Simulation summary

According to DFT (PBEsol), interstitial N at the metastable form of the coincidence interface of C54 TiSi2(001) with N-terminated wurtzite AlN(000-1) (one solute atom per 0.79 nm², matched at 4:9 surface cells, rotated by 0.1°, AlN strained by 2.5% and 1.9%, with a the shortest axis and c the longest) (remark: not checked against measurements; an idealized interface, with no sites tried inside the AlN; the clean interface may be only metastable) has a segregation energy from an interstitial site in bulk TiSi2 (negative if bound) (most stable site) of -2.55 eV.
According to PBEsol ΔSCF on r²SCAN+rVV10 geometries, a C atom (in CO2; bonded to 2 O, and to C of the surface) of reacted CO2 (turned into C2H3O2 (with CH3 from the slab, on Si)) on low-cristobalite SiO$_2$ (101) facet carrying trimethylsilyloxy groups at 2.4/nm² and OH at 2.4/nm² (θ = 0.61 nm⁻²) (remark: not checked against measurements; one of several forms of this termination; other products may be lower; less sure, as electrons probably drifted into a level that the hole pulls down) has a core-level C 1s binding-energy shift (relative to C bonded to 2 O in gaseous CO2) of -3.45 eV.